DFT results

monoclinic GaMo$_3$O$_8$Rh in Cc, no. 9 by r2SCAN+U => formation enthalpy -1.73 eV atom⁻¹
rhombohedral CaNi$_2$Y$_2$ in R$\bar{3}$m, no. 166 by r2SCAN => formation enthalpy -0.23 eV atom⁻¹
trigonal Au$_2$Lu$_2$MgSe$_5$ in P3m1, no. 156 by HSEsol => formation enthalpy -1.28 eV atom⁻¹
VB4 in Pnnm by r2SCAN => formation enthalpy -0.32 eV atom⁻¹